Calculated properties

crystal, space group, system, method, remark, result
GaIn4P3As2, Imm2, -, DFT-r2SCAN, -, lattice parameter a 4.161 Å; cell length b 20.90 Å; lattice parameter c 5.881 Å; mass per unit volume 5.013 g cm⁻³; average nearest-neighbor distance 2.503 Å; minimum distance between any two atoms 2.376 Å
Zr2RuPd, P4/mmm, -, DFT-PBEsol, -, C13 149.6 GPa; C33 211.0 GPa; C44 47.92 GPa; ν_VRH 0.380; longitudinal wave velocity of the polycrystalline aggregate 5.029 km/s; transverse elastic wave velocity in the polycrystal 2.216 km/s
Mo2Zr Laves phase, -, "neutral Zr_Mo defect, 24 atoms per supercell", DFT-PBEsol, -, mean density of states in a window of roughly ±0.4 eV centred on EF 0.692 states/eV per atom
Cs4RuO4, C2/m, "(010) surface, 13.2 Å film", DFT-PBEsol, -, maximum spin magnetic moment on a single atom 1.038 Bohr magnetons
AuFe4V, F-43m, -, DFT-PBEsol, doubtful, mean density of states in a window of roughly ±0.4 eV centred on EF 0.747 states/eV per atom; electron spin polarization in an energy window around EF -11.48 %; maximum spin magnetic moment on a single atom 1.890 Bohr magnetons
ZnCu2Y, Pnma, -, DFT (LDA), -, mean density of states in a window of roughly ±0.4 eV centred on EF 0.511 states/eV per atom
MgMnSi, P4/nmm, -, DFT-r2SCAN, -, mean density of states in a window of roughly ±0.4 eV centred on EF 0.513 states/eV per atom; electron spin polarization in an energy window around EF -15.93 %; maximum spin magnetic moment on a single atom 2.665 Bohr magnetons
Zn2AuZr, Fm-3m, "(110) surface plane, 6.7-Å-thick slab", DFT-HSE06, -, E_vac − EF 4.20 eV
Al2GaIn2As5, Imm2, "(010) surface plane, 4.1-Å-thick slab", DFT-HSE06, -, average nearest-neighbor distance 2.444 Å; geometric slab thickness excluding atomic radii 3.321 Å; minimum distance between any two atoms 2.392 Å
Zn3Sr4Ge, Pmm2, "neutral v_Zn defect (site 1 of 3), 32 atoms per supercell", DFT-HSE06, -, mean density of states in a window of roughly ±0.4 eV centred on EF 0.576 states/eV per atom
BiSb3As4Se4, Cm, -, GAM, doubtful: it includes the strain energy of another functional's geometry, formation energy from the elements 0.02 eV atom⁻¹
Ag2BaGe2, I4/mmm, "Ga_Ge defect, dopant: Ga, 25%", r2SCAN+SOC, -, mean density of states in a window of roughly ±0.4 eV centred on EF 0.367 states/eV per atom
Cu6Ba2P3, P-62m, -, DFT-r2SCAN, -, average volume per atom 20.0 Å^3/atom
Ti5Cu2Ni, I4/mmm, -, DFT-r2SCAN, -, shear modulus (VRH average) 21.83 GPa; E_VRH 62.21 GPa; ν_VRH 0.425; longitudinal wave velocity of the polycrystalline aggregate 5.251 km/s; transverse elastic wave velocity in the polycrystal 1.895 km/s; ΘD (elastic) 262.7 K
ThBa2Li2S5, C2/m, -, DFT-r2SCAN, -, CBM effective mass 0.60 m0
PdScLiGe, F-43m, "(110) surface plane, 6.6-Å-thick slab", DFT-r2SCAN, -, E_vac − EF 2.90 eV
InCu2Ba, R-3m, "(11-20) surface plane, 6.7-Å-thick slab", HISS+SOC, -, computed E_gap 0.00 eV
Ir2Co3, I4/mmm, "(110) surface, 7.5 Å film", DFT-HSE06, doubtful: it includes the strain energy of another functional's geometry, surface formation energy 2.55 J/m²
InTlF3, C2/m, "(110) surface plane, 8.4-Å-thick slab", DFT-r2SCAN, -, surface formation energy 0.24 J/m²
GaPd8Te2, P-1, "(100) surface plane, 8.1-Å-thick slab", DFT-r2SCAN, -, mean density of states in a window of roughly ±0.2 eV centred on EF 0.519 states/eV per atom
Mg15Si, P-6m2, -, DFT (LDA), -, mean density of states in a window of roughly ±0.4 eV centred on EF 0.363 states/eV per atom
GaV2C MAX phase, -, "Y_V defect, dopant: Y, 25%", MVS, "doubtful: the average over energy may be far from the value at the Fermi level itself, and can even change the other way", mean density of states in a window of roughly ±0.4 eV centred on EF 0.517 states/eV per atom
YZnSn2, -, "(100) film, about 9 Å thick, with Si for the outermost Sn", HISS, -, mean density of states in a window of roughly ±0.2 eV centred on EF 0.308 states/eV per atom
Mo3S5Te, Cm, "2D sheet, layer number N = 1", optB86b-vdW, doubtful, conduction band minimum below the vacuum level 3.79 eV